formula	space group	system	method	remark	result
Hf3Se8Te2Ti2	-	Cl_Se (site 1 of 8) in a sheet, substitution level 1/16	GGA-PBEsol	-	ΔE_sub -0.77 eV
VPd	P4/nmm	-	DFT-LDA	doubtful: it includes the strain energy of another functional's geometry	formation energy -0.18 eV per atom
Mg2GeO4 (magnesium orthogermanate)	Pbam, orthorhombic	-	HISS	-	electron effective mass 0.36 m0
Al3V2	P4132, cubic	(001) face, 10.0 Å thin film	r²SCAN+D3(BJ)-ATM	-	work function Φ 4.22 eV
FeAsSe	P21/c	-	GGA-PBEsol	-	hole effective mass mh* harmonically averaged over directions 1.698 m0
ScCuOS	P4/nmm	(101) surface, 13.2 Å film	r²SCAN-L	-	ionization energy 4.39 eV
Ba2SrAg	Pnma	(100) surface, 8.5 Å film	r²SCAN	-	N(E) within ~0.2 eV of EF 1.220 states/eV per atom
Pd2Sn3Y3	P-62m, hexagonal	(10-10) face, 6.5 Å thin film	HSE	-	calculated bandgap 0.00 eV
AlCuNiZr	F-43m, cubic	Ag_Cu, substitution level 1/8	r²SCAN	-	N(E) within ~0.4 eV of EF 0.446 states/eV per atom
Hf3Ni2Zn9	Immm	(010) surface, 9.1 Å film	GGA-PBEsol	-	N(E) within ~0.2 eV of EF 0.619 states/eV per atom
ordered Sc0.5In0.5N	Pmma, orthorhombic	(010) face, 8.1 Å thin film	HSE	-	calculated bandgap 0.75 eV
Bi2GaIn8	Immm, orthorhombic	(010) face, 8.0 Å thin film	HSE	doubtful: it includes the strain energy of another functional's geometry	surface formation energy 0.33 J/m^2
CuAl2-type iron digermanide	-	Ni_Ge, substitution level 1/16	r²SCAN	-	N(E) within ~0.4 eV of EF 0.448 states/eV per atom; spin polarization near EF -18.23 %; net spin magnetisation per cell 13.64 Bohr magnetons; maximum local spin moment 2.009 Bohr magnetons
Li2BaSiTe4	I-42m	(100) surface, 11.2 Å film	HSEsol	-	conduction band minimum below the vacuum level 4.04 eV
HfNbAg	P4/nmm	(100) surface, 8.5 Å film	DFT-LDA	doubtful: it includes the strain energy of another functional's geometry	surface formation energy 2.23 J/m^2
eta-AuSn4	Ccce, orthorhombic	(010) face, 17.6 Å thin film	r²SCAN	-	work function Φ 4.14 eV
Fe2Ge2Th	I4/mmm, tetragonal	(101) face, 3.8 Å thin film	GGA-PBEsol	-	magnetization M 0.17 μB per atom
AgIn4Mg5	P4/mmm, tetragonal	(110) face, 6.9 Å thin film	GGA-PBEsol	-	calculated bandgap 0.00 eV
Ca6Cl6OS2	P-31m, trigonal	-	GAM	doubtful: it includes the strain energy of another functional's geometry	enthalpy of mixing ΔH_mix from the P-3m1 end members Ca2SCl2 and Ca2OCl2 27.88 meV atom⁻¹
F6MnRb2V	Fm-3m, cubic	Zr_V, substitution level 1/4	N12	-	ΔE_sub 0.11 eV
In5Pd6Zn	C2/m, monoclinic	(010) face, 20.5 Å thin film	BEEF-vdW	doubtful: it includes the strain energy of another functional's geometry	surface formation energy 0.69 J/m^2
Ru5RhPt2	P3m1	(11-20) surface, 4.1 Å film	HSE	doubtful: it includes the strain energy of another functional's geometry	surface formation energy 2.91 J/m^2
Ag2AlBSe4	I-4, tetragonal	(100) face, 14.4 Å thin film	PBEsol+D3(BJ)	-	calculated minimum direct band gap 0.910 eV
K2NbO6Sn	Fm-3m, cubic	As_Sn, substitution level 1/4	r²SCAN	-	N(E) within ~0.4 eV of EF 0.408 states/eV per atom
C5Ti4Zr2	C2/m, monoclinic	Na_Zr, substitution level 1/6	TM	doubtful: it includes the strain energy of another functional's geometry	ΔE_sub 4.23 eV
ZrAuGe2	C2/m	Hg substituting for Au, 1 in 8	r²SCAN	-	N(E) within ~0.4 eV of EF 0.403 states/eV per atom
Si3VW4	I4/mcm, tetragonal	-	r²SCAN	-	formation energy -0.30 eV per atom
CuMoNi	P-6m2, hexagonal	-	EAM (force field)	-	frequency of the lowest Γ-point optical mode (negative values denote imaginary frequencies) -42.11 cm-1
Ni6S2Si	I4mm, tetragonal	neutral Ni_Si, supercell size: 36 atoms	GGA-PBEsol	-	N(E) within ~0.4 eV of EF 0.784 states/eV per atom; spin polarization near EF -6.62 %; net spin magnetisation per cell 1.227 Bohr magnetons; maximum local spin moment 0.551 Bohr magnetons
Al3As2GaSb2	R3m, rhombohedral	neutral Sb_As (next to 4 Al), 32-atom simulation cell, with respect to the elemental phases	PET-OMat-S (machine-learned potential)	-	defect formation energy 0.59 eV
Al2In3PSb4	Cm, monoclinic	(010) face, 4.4 Å thin film	GGA-PBEsol	-	calculated bandgap 1.31 eV
AsSc2Se	-	(11-20)-cut slab, film thickness ~10 Å, {110}-oriented with respect to the parent cubic axes, Lu in place of the outermost Sc	GGA-PBEsol	-	calculated bandgap 0.00 eV